Calculated properties

KNa2ZnF5 in Immm, no. 71
functional: r2SCAN+SOC
valence spin splitting: 0.00 meV
valence spin splitting coefficient α: 0.00 eV Å
conduction spin splitting: 0.00 meV
conduction spin splitting coefficient α: 0.00 eV Å

RbKSnSe3 in P-1, no. 2
functional: r2SCAN+SOC
valence spin splitting: 0.00 meV
valence spin splitting coefficient α: 0.00 eV Å
conduction spin splitting: 0.00 meV
conduction spin splitting coefficient α: 0.00 eV Å

C17H16N4 in Pc, no. 7
functional: r2SCAN+SOC
valence spin splitting: 0.00 meV
conduction spin splitting: 0.00 meV

Cs4PbU3O12 in Im-3m, no. 229
functional: r2SCAN+SOC
valence spin splitting: 0.00 meV
valence spin splitting coefficient α: 0.00 eV Å
conduction spin splitting: 0.00 meV
conduction spin splitting coefficient α: 0.00 eV Å

Tl2IF5 in P-1, no. 2
functional: r2SCAN+SOC
valence spin splitting: 0.00 meV
valence spin splitting coefficient α: 0.00 eV Å
conduction spin splitting: 0.00 meV
conduction spin splitting coefficient α: 0.00 eV Å

NbOI2 in C2
functional: r2SCAN+SOC
valence spin splitting: 13 meV
valence spin splitting coefficient α: 0.15 eV Å
conduction spin splitting: 8 meV
conduction spin splitting coefficient α: 0.09 eV Å

Na2In2(HPO4)4·H2O in P-1, no. 2
functional: r2SCAN+SOC
valence spin splitting: 0.00 meV
valence spin splitting coefficient α: 0.00 eV Å
conduction spin splitting: 0.00 meV
conduction spin splitting coefficient α: 0.00 eV Å

Ag3InGa8Se14 in Cm, no. 8
functional: r2SCAN+SOC
valence spin splitting: 13 meV
valence spin splitting coefficient α: 0.18 eV Å
conduction spin splitting: 0.00 meV
conduction spin splitting coefficient α: 0.09 eV Å

Hg3(AsO4)Br in P213, no. 198
functional: r2SCAN+SOC
valence spin splitting: 47 meV
conduction spin splitting: 5 meV

TlHg2InCl4 in P1
functional: r2SCAN+SOC
valence spin splitting: 0.00 meV
valence spin splitting coefficient α: 0.11 eV Å
conduction spin splitting: 78 meV
conduction spin splitting coefficient α: 0.43 eV Å

AcAuAsH in P3m1
functional: r2SCAN+SOC
valence spin splitting: 26 meV
valence spin splitting coefficient α: 0.46 eV Å
conduction spin splitting: 2 meV
conduction spin splitting coefficient α: 0.14 eV Å

Ba3SnAs4 in Pnma, no. 62
functional: r2SCAN+SOC
valence spin splitting: 0.00 meV
valence spin splitting coefficient α: 0.00 eV Å
conduction spin splitting: 0.00 meV
conduction spin splitting coefficient α: 0.00 eV Å

Ac2AsH2I in P-3m1, no. 164
functional: r2SCAN+SOC
valence spin splitting: 0.00 meV
valence spin splitting coefficient α: 0.00 eV Å
conduction spin splitting: 0.00 meV
conduction spin splitting coefficient α: 0.00 eV Å

YAg3Sc2S6 in C2/m, no. 12
functional: r2SCAN+SOC
valence spin splitting: 0.00 meV
valence spin splitting coefficient α: 0.00 eV Å
conduction spin splitting: 0.00 meV
conduction spin splitting coefficient α: 0.00 eV Å

La3Ge6N11 in P4bm, no. 100
functional: r2SCAN+SOC
valence spin splitting: 0.00 meV
conduction spin splitting: 0.00 meV

C6H2NF5 in Cc
functional: r2SCAN+SOC
valence spin splitting: 0.00 meV
conduction spin splitting: 0.00 meV

C18H12N2S2 in C2, no. 5
functional: r2SCAN+SOC
valence spin splitting: 0.00 meV
conduction spin splitting: 0.00 meV

NaBa2Al2H11 in I4/mmm, no. 139
functional: r2SCAN+SOC
valence spin splitting: 0.00 meV
valence spin splitting coefficient α: 0.00 eV Å
conduction spin splitting: 0.00 meV
conduction spin splitting coefficient α: 0.00 eV Å

Ca2(O2)Br2 in C2/m
functional: r2SCAN+SOC
valence spin splitting: 0.00 meV
valence spin splitting coefficient α: 0.00 eV Å
conduction spin splitting: 0.00 meV
conduction spin splitting coefficient α: 0.00 eV Å

tungsten dinitride (WN2) in Fd-3m, no. 227
functional: r2SCAN+SOC
valence spin splitting: 0.00 meV
valence spin splitting coefficient α: 0.00 eV Å
conduction spin splitting: 0.00 meV
conduction spin splitting coefficient α: 0.00 eV Å

Li6GeBr8 in Fm-3m, no. 225
functional: r2SCAN+SOC
valence spin splitting: 0.00 meV
valence spin splitting coefficient α: 0.00 eV Å
conduction spin splitting: 0.00 meV
conduction spin splitting coefficient α: 0.00 eV Å

Zr2Pt2GaSb in I-42d, no. 122
functional: r2SCAN+SOC
valence spin splitting: 3 meV
conduction spin splitting: 24 meV
conduction spin splitting coefficient α: 0.30 eV Å

C12H14AgN7O3 in C2/c, no. 15
functional: r2SCAN+SOC
valence spin splitting: 0.00 meV
valence spin splitting coefficient α: 0.00 eV Å
conduction spin splitting: 0.00 meV
conduction spin splitting coefficient α: 0.00 eV Å

Na4Y3InO8 in R-3m, no. 166
functional: r2SCAN+SOC
valence spin splitting: 0.00 meV
valence spin splitting coefficient α: 0.00 eV Å
conduction spin splitting: 0.00 meV
conduction spin splitting coefficient α: 0.00 eV Å